DFT-r2SCAN predicts that YMnNi4 (F-43m) has a computed bandgap of 0.00 eV. r2SCAN+U gives Mn2HfGe4O12 (P4/nbm) a computed bandgap of 2.31 eV.